Relaxed structures from a DFT study of Cu on Si's site at the Si core of the Lomer edge dislocation in SiC (F-43m)

They can include metastable forms and reference structures, such as a clean host or a free molecule. Learned potentials proposed many of the starting structures, and made any amorphous part.

The defect in the dipole's cell (C280CuSi279, charge +1), relaxed in r2SCAN:
560
Lattice="15.3561 -15.482 -1.5404 15.3562 15.482 1.5401 0 0 12.3218" pbc="T T T"
Si 15.313 -13.821 0
C 13.916 -12.653 0
C 16.97 -12.726 0
Si 15.749 -9.401 -0.001
Si 18.832 -9.445 -0.002
Si 12.737 -9.322 -0.001
Si 9.728 -9.21 -0.001
C 20.433 -8.354 -0.001
C 14.277 -8.267 -0.001
C 17.316 -8.309 -0.002
C 8.187 -8.195 -0.002
C 11.269 -8.208 -0.003
Si 6.648 -5.163 0.001
Si 9.723 -5.165 -0.001
Si 12.737 -5.077 -0.001
Si 15.736 -4.995 0.001
Si 18.822 -4.95 0
Si 21.967 -4.879 0
Si 25.121 -4.878 0
C 8.186 -4.173 0.003
C 5.176 -4.064 0.01
C 11.193 -4.06 0.001
C 14.165 -3.911 0.002
C 17.215 -3.862 0
C 20.339 -3.791 -0.001
C 26.748 -3.791 0
C 23.543 -3.693 -0.001
Si 9.338 -1.024 0.028
Si 4.181 -0.675 0.006
Si 12.198 -0.672 0.007
Si 1.125 -0.584 0.001
Si 15.251 -0.583 0.002
Si 18.355 -0.516 0
Si 28.732 -0.517 0
Si 21.55 -0.365 0
Si 25.537 -0.366 0
Si 7.048 -1.028 0.077
C 15.068 -14.907 1.54
Si 14.073 -11.566 1.54
Si 17.123 -11.633 1.54
C 18.76 -10.561 1.54
C 15.665 -10.491 1.54
C 12.677 -10.375 1.539
Si 8.187 -7.187 1.539
Si 11.273 -7.19 1.538
Si 14.289 -7.2 1.539
Si 17.329 -7.197 1.54
Si 20.436 -7.203 1.54
Si 23.544 -7.204 1.54
C 6.642 -6.178 1.539
C 9.734 -6.178 1.538
C 12.778 -6.121 1.539
C 15.79 -6.087 1.54
C 18.868 -6.077 1.54
C 21.988 -6.035 1.54
Si 8.187 -3.175 1.55
Si 5.253 -3.017 1.549
Si 11.129 -3.02 1.545
Si 14.044 -2.824 1.541
Si 17.098 -2.76 1.54
Si 20.257 -2.667 1.54
Si 26.831 -2.667 1.54
Si 23.544 -2.537 1.54
C 9.609 -2.054 1.545
C 3.934 -1.758 1.541
C 12.446 -1.759 1.54
C 15.464 -1.671 1.54
C 18.559 -1.613 1.54
C 28.529 -1.612 1.54
C 21.771 -1.481 1.54
C 25.316 -1.481 1.54
Si 10.144 1.443 1.546
Si 3.048 1.599 1.542
Si 13.329 1.601 1.542
Si 16.418 1.662 1.54
Si 19.439 1.757 1.54
Si 27.648 1.756 1.54
Si 22.255 2.084 1.54
Si 24.832 2.084 1.54
C 8.188 2.416 1.543
C 4.781 2.659 1.543
C 11.596 2.659 1.541
C 14.762 2.758 1.54
C 17.815 2.829 1.54
C 20.701 3.047 1.54
C 26.386 3.047 1.54
C 23.544 3.321 1.54
Si 6.623 5.95 1.541
Si 9.754 5.952 1.541
Si 12.903 6.041 1.54
Si 15.984 6.085 1.539
Si 18.994 6.162 1.539
Si 22.002 6.273 1.539
C 8.188 7.113 1.54
C 11.299 7.131 1.54
C 14.417 7.177 1.539
C 17.455 7.218 1.538
C 20.461 7.276 1.538
Si 18.993 10.407 1.542
Si 12.91 10.534 1.54
Si 15.998 10.491 1.541
C 14.516 11.621 1.54
C 17.566 11.574 1.541
C 6.773 -2.051 1.578
Si 6.238 1.449 1.553
Si 15.313 -13.821 3.08
C 13.916 -12.653 3.08
C 16.97 -12.726 3.08
Si 15.749 -9.4 3.081
Si 18.832 -9.445 3.081
Si 12.738 -9.322 3.08
Si 9.729 -9.21 3.08
C 20.433 -8.354 3.081
C 14.277 -8.267 3.08
C 17.316 -8.309 3.082
C 8.188 -8.196 3.08
C 11.27 -8.208 3.08
Si 6.649 -5.167 3.08
Si 9.729 -5.168 3.08
Si 12.739 -5.077 3.08
Si 15.735 -4.992 3.08
Si 18.823 -4.95 3.08
Si 21.967 -4.879 3.08
Si 25.121 -4.878 3.08
C 8.191 -4.187 3.08
C 5.176 -4.066 3.08
C 11.2 -4.065 3.08
C 14.165 -3.909 3.08
C 17.215 -3.862 3.08
C 20.339 -3.791 3.08
C 26.748 -3.791 3.08
C 23.544 -3.693 3.08
Si 7.042 -1.032 3.08
Si 9.341 -1.036 3.08
Si 4.179 -0.675 3.08
Si 12.201 -0.676 3.08
Si 1.125 -0.584 3.08
Si 15.253 -0.583 3.08
Si 18.356 -0.516 3.08
Si 28.732 -0.517 3.08
Si 21.551 -0.365 3.08
Si 25.537 -0.365 3.08
C 5.901 0.383 3.08
C 10.482 0.378 3.08
C 2.801 0.515 3.08
C 13.578 0.515 3.08
C 16.665 0.576 3.08
C 19.761 0.672 3.08
C 27.327 0.672 3.08
C 22.725 1.068 3.08
C 24.362 1.067 3.08
Si 8.19 3.587 3.08
Si 4.908 3.769 3.08
Si 11.469 3.768 3.08
Si 14.609 3.852 3.08
Si 17.658 3.918 3.08
Si 20.609 4.099 3.08
Si 26.478 4.098 3.08
Si 23.543 4.286 3.08
C 6.598 4.787 3.08
C 9.78 4.788 3.08
C 12.972 4.924 3.08
C 16.067 4.993 3.08
C 19.054 5.108 3.079
C 22.013 5.269 3.079
C 25.074 5.269 3.079
Si 11.296 8.281 3.08
Si 14.405 8.289 3.08
Si 17.442 8.283 3.08
Si 20.458 8.293 3.079
C 9.743 9.448 3.08
C 12.864 9.407 3.08
C 15.943 9.398 3.08
C 18.952 9.361 3.08
Si 14.634 12.723 3.08
Si 17.69 12.659 3.081
C 16.269 13.811 3.081
C 15.069 -14.907 4.62
Si 14.074 -11.567 4.621
Si 17.126 -11.636 4.621
C 18.767 -10.57 4.625
C 15.667 -10.493 4.621
C 12.678 -10.376 4.621
Si 8.187 -7.187 4.621
Si 11.273 -7.191 4.622
Si 14.289 -7.2 4.621
Si 17.328 -7.197 4.621
Si 20.437 -7.204 4.621
Si 23.544 -7.205 4.62
C 6.642 -6.178 4.621
C 9.734 -6.178 4.622
C 12.778 -6.121 4.621
C 15.789 -6.086 4.62
C 18.868 -6.077 4.621
C 21.988 -6.035 4.621
Si 8.188 -3.175 4.61
Si 5.253 -3.017 4.611
Si 11.129 -3.02 4.615
Si 14.044 -2.824 4.619
Si 17.098 -2.76 4.62
Si 20.257 -2.667 4.62
Si 26.831 -2.667 4.62
Si 23.544 -2.537 4.62
C 6.774 -2.051 4.582
C 9.609 -2.054 4.615
C 3.934 -1.758 4.619
C 12.446 -1.759 4.62
C 15.464 -1.671 4.62
C 18.559 -1.612 4.62
C 28.529 -1.612 4.62
C 21.771 -1.481 4.62
C 25.316 -1.481 4.62
Si 6.238 1.448 4.608
Si 10.144 1.444 4.614
Si 3.048 1.599 4.619
Si 13.329 1.601 4.618
Si 16.418 1.663 4.62
Si 19.439 1.758 4.62
Si 27.648 1.757 4.62
Si 22.255 2.085 4.62
Si 24.832 2.084 4.62
C 8.188 2.416 4.617
C 4.781 2.659 4.618
C 11.596 2.659 4.619
C 14.762 2.758 4.62
C 17.815 2.83 4.62
C 20.701 3.048 4.62
C 26.386 3.047 4.62
C 23.544 3.321 4.62
Si 6.623 5.95 4.62
Si 9.754 5.952 4.619
Si 12.903 6.041 4.621
Si 15.983 6.084 4.621
Si 18.993 6.161 4.62
Si 22.002 6.272 4.62
C 8.188 7.113 4.62
C 11.299 7.131 4.621
C 14.417 7.177 4.621
C 17.454 7.216 4.621
C 20.461 7.274 4.62
Si 18.994 10.405 4.62
Si 12.91 10.534 4.62
Si 15.998 10.492 4.62
C 14.517 11.621 4.62
C 17.568 11.575 4.62
C 5.177 -4.063 6.15
Si 7.048 -1.028 6.084
Si 9.338 -1.024 6.132
C 5.904 0.385 6.139
Si 15.317 -13.823 6.16
C 13.919 -12.654 6.161
C 16.977 -12.731 6.162
Si 15.75 -9.401 6.161
Si 18.833 -9.448 6.162
Si 12.738 -9.322 6.162
Si 9.728 -9.21 6.162
C 20.434 -8.356 6.161
C 14.278 -8.268 6.161
C 17.317 -8.31 6.161
C 8.187 -8.195 6.162
C 11.27 -8.208 6.162
Si 6.648 -5.163 6.159
Si 9.723 -5.165 6.161
Si 12.737 -5.077 6.16
Si 15.736 -4.994 6.16
Si 18.823 -4.95 6.161
Si 21.967 -4.879 6.161
Si 25.121 -4.878 6.16
C 8.187 -4.174 6.157
C 11.193 -4.06 6.159
C 14.165 -3.911 6.158
C 17.215 -3.862 6.16
C 20.339 -3.791 6.161
C 26.748 -3.791 6.16
C 23.543 -3.693 6.161
Si 4.181 -0.675 6.155
Si 12.198 -0.672 6.154
Si 1.125 -0.584 6.159
Si 15.251 -0.582 6.159
Si 18.355 -0.516 6.16
Si 28.732 -0.517 6.16
Si 21.55 -0.365 6.16
Si 25.537 -0.365 6.16
C 10.478 0.385 6.157
C 2.803 0.515 6.158
C 13.574 0.516 6.16
C 16.662 0.576 6.161
C 19.76 0.672 6.16
C 27.327 0.672 6.16
C 22.725 1.068 6.16
C 24.362 1.067 6.16
Si 8.188 3.59 6.152
Si 4.918 3.756 6.158
Si 11.465 3.765 6.159
Si 14.606 3.851 6.161
Si 17.657 3.918 6.161
Si 20.608 4.099 6.161
Si 26.478 4.098 6.161
Si 23.543 4.286 6.161
C 6.599 4.784 6.16
C 9.778 4.787 6.159
C 12.968 4.921 6.162
C 16.065 4.992 6.162
C 19.053 5.108 6.161
C 22.013 5.269 6.161
C 25.074 5.269 6.161
Si 11.296 8.28 6.161
Si 14.405 8.289 6.161
Si 17.442 8.283 6.161
Si 20.458 8.293 6.161
C 9.743 9.447 6.161
C 12.864 9.407 6.161
C 15.943 9.399 6.16
C 18.952 9.361 6.16
Si 14.634 12.723 6.16
Si 17.69 12.659 6.16
C 16.269 13.811 6.16
C 6.766 -2.033 7.551
C 15.074 -14.907 7.701
Si 14.076 -11.567 7.701
Si 17.129 -11.638 7.701
C 18.77 -10.572 7.701
C 15.669 -10.494 7.701
C 12.679 -10.377 7.701
Si 8.185 -7.184 7.702
Si 11.27 -7.188 7.702
Si 14.288 -7.2 7.701
Si 17.328 -7.197 7.701
Si 20.437 -7.204 7.701
Si 23.544 -7.205 7.701
C 6.641 -6.17 7.703
C 9.73 -6.172 7.704
C 12.776 -6.119 7.701
C 15.789 -6.086 7.701
C 18.868 -6.077 7.701
C 21.988 -6.036 7.701
Si 8.175 -3.155 7.692
Si 5.247 -3.005 7.68
Si 11.133 -3.03 7.695
Si 14.05 -2.833 7.697
Si 17.099 -2.762 7.7
Si 20.257 -2.667 7.701
Si 26.831 -2.667 7.701
Si 23.544 -2.537 7.701
C 9.6 -2.034 7.687
C 3.924 -1.757 7.694
C 12.444 -1.766 7.693
C 15.461 -1.672 7.7
C 18.557 -1.612 7.701
C 28.529 -1.612 7.7
C 21.77 -1.481 7.701
C 25.316 -1.481 7.701
Si 6.288 1.411 7.677
Si 10.097 1.462 7.676
Si 3.057 1.591 7.699
Si 13.312 1.603 7.694
Si 16.412 1.663 7.699
Si 19.436 1.757 7.7
Si 27.65 1.756 7.7
Si 22.254 2.084 7.7
Si 24.832 2.083 7.701
C 8.194 2.413 7.689
C 4.798 2.631 7.708
C 11.577 2.652 7.701
C 14.752 2.755 7.702
C 17.811 2.829 7.701
C 20.699 3.047 7.701
C 26.387 3.046 7.701
C 23.543 3.321 7.701
Si 6.624 5.948 7.7
Si 9.752 5.95 7.7
Si 12.901 6.04 7.701
Si 15.983 6.085 7.702
Si 18.993 6.162 7.702
Si 22.001 6.273 7.702
C 8.188 7.112 7.701
C 11.298 7.13 7.701
C 14.416 7.177 7.701
C 17.455 7.218 7.703
C 20.461 7.275 7.703
Si 18.993 10.407 7.699
Si 12.91 10.534 7.701
Si 15.998 10.491 7.7
C 14.516 11.621 7.7
C 17.566 11.574 7.699
Si 15.317 -13.823 9.242
C 13.919 -12.655 9.241
C 16.977 -12.731 9.24
Si 15.75 -9.401 9.24
Si 18.833 -9.448 9.239
Si 12.738 -9.322 9.241
Si 9.728 -9.211 9.241
C 20.434 -8.356 9.24
C 14.277 -8.267 9.241
C 17.317 -8.31 9.24
C 8.187 -8.196 9.241
C 11.269 -8.208 9.241
Si 6.646 -5.152 9.241
Si 9.715 -5.156 9.241
Si 12.735 -5.077 9.241
Si 15.735 -4.994 9.241
Si 18.823 -4.95 9.241
Si 21.967 -4.879 9.241
Si 25.121 -4.878 9.241
C 8.18 -4.148 9.241
C 11.191 -4.056 9.241
C 5.189 -4.032 9.241
C 14.162 -3.91 9.241
C 17.214 -3.862 9.241
C 20.339 -3.791 9.241
C 26.748 -3.791 9.241
C 23.543 -3.693 9.241
Cu 6.937 -1.236 9.241
Si 9.44 -1.118 9.24
Si 4.186 -0.708 9.241
Si 12.23 -0.725 9.241
Si 1.126 -0.591 9.241
Si 15.251 -0.591 9.241
Si 18.354 -0.518 9.241
Si 28.733 -0.518 9.241
Si 21.55 -0.366 9.241
Si 25.537 -0.366 9.241
C 5.903 0.383 9.242
C 10.335 0.417 9.241
C 2.818 0.512 9.241
C 13.544 0.523 9.241
C 16.653 0.577 9.241
C 19.756 0.673 9.241
C 27.329 0.672 9.241
C 22.724 1.067 9.241
C 24.362 1.067 9.241
Si 8.189 3.585 9.241
Si 4.921 3.749 9.241
Si 11.461 3.763 9.241
Si 14.603 3.851 9.241
Si 17.655 3.917 9.241
Si 20.608 4.098 9.241
Si 26.479 4.097 9.241
Si 23.543 4.285 9.241
C 6.601 4.779 9.241
C 9.775 4.784 9.241
C 12.966 4.919 9.241
C 16.063 4.991 9.241
C 19.052 5.107 9.241
C 22.013 5.268 9.241
C 25.074 5.267 9.241
Si 11.296 8.28 9.241
Si 14.406 8.289 9.241
Si 17.445 8.288 9.242
Si 20.459 8.296 9.242
C 9.743 9.447 9.241
C 12.864 9.407 9.241
C 15.944 9.4 9.241
C 18.957 9.369 9.244
Si 14.633 12.722 9.241
Si 17.686 12.657 9.238
C 16.267 13.811 9.24
C 15.069 -14.907 10.782
Si 14.074 -11.567 10.781
Si 17.126 -11.636 10.781
C 18.766 -10.57 10.777
C 15.667 -10.493 10.78
C 12.678 -10.376 10.781
Si 8.185 -7.184 10.78
Si 11.27 -7.188 10.78
Si 14.288 -7.2 10.781
Si 17.328 -7.197 10.78
Si 20.437 -7.204 10.781
Si 23.544 -7.205 10.781
C 6.641 -6.17 10.778
C 9.73 -6.172 10.778
C 12.776 -6.119 10.78
C 15.788 -6.086 10.781
C 18.868 -6.077 10.781
C 21.988 -6.035 10.781
Si 8.175 -3.155 10.789
Si 5.247 -3.006 10.802
Si 11.133 -3.03 10.786
Si 14.05 -2.833 10.785
Si 17.099 -2.762 10.782
Si 20.257 -2.667 10.781
Si 26.831 -2.667 10.781
Si 23.544 -2.537 10.781
C 9.599 -2.034 10.794
C 3.923 -1.757 10.788
C 12.444 -1.767 10.789
C 15.461 -1.672 10.782
C 18.557 -1.612 10.781
C 28.529 -1.612 10.781
C 21.77 -1.481 10.781
C 25.316 -1.481 10.781
Si 6.287 1.411 10.806
Si 10.097 1.461 10.805
Si 3.057 1.591 10.784
Si 13.312 1.603 10.788
Si 16.412 1.662 10.783
Si 19.436 1.757 10.781
Si 27.65 1.756 10.781
Si 22.254 2.084 10.781
Si 24.832 2.083 10.781
C 8.194 2.413 10.793
C 4.797 2.631 10.775
C 11.577 2.652 10.781
C 14.752 2.755 10.78
C 17.811 2.829 10.781
C 20.699 3.046 10.781
C 26.387 3.046 10.781
C 23.543 3.32 10.781
Si 6.624 5.948 10.782
Si 9.752 5.95 10.782
Si 12.902 6.04 10.781
Si 15.983 6.085 10.781
Si 18.993 6.162 10.781
Si 22.001 6.272 10.781
C 8.188 7.112 10.781
C 11.298 7.13 10.781
C 14.416 7.177 10.781
C 17.455 7.218 10.781
C 20.461 7.275 10.781
Si 19.003 10.421 10.781
Si 12.91 10.534 10.781
Si 15.999 10.492 10.781
C 14.517 11.622 10.781
C 17.569 11.578 10.781
C 6.764 -2.032 10.931
C 5.904 0.385 12.344
C 10.478 0.385 12.325
C 2.803 0.515 12.324
C 13.574 0.516 12.322
C 16.662 0.576 12.321
C 19.76 0.672 12.321
C 27.327 0.672 12.321
C 22.725 1.067 12.321
C 24.362 1.067 12.321
Si 8.188 3.59 12.33
Si 4.918 3.756 12.325
Si 11.465 3.765 12.323
Si 14.606 3.851 12.321
Si 17.657 3.917 12.321
Si 20.608 4.098 12.321
Si 26.478 4.097 12.321
Si 23.543 4.285 12.321
C 6.599 4.784 12.323
C 9.778 4.787 12.323
C 12.969 4.921 12.32
C 16.065 4.992 12.32
C 19.053 5.107 12.321
C 22.013 5.268 12.321
C 25.074 5.268 12.321
Si 11.296 8.28 12.321
Si 14.406 8.289 12.321
Si 17.445 8.288 12.32
Si 20.459 8.296 12.32
C 9.743 9.447 12.321
C 12.864 9.407 12.321
C 15.944 9.4 12.321
C 18.957 9.369 12.319
Si 14.633 12.722 12.322
Si 17.685 12.656 12.324
C 16.267 13.811 12.323
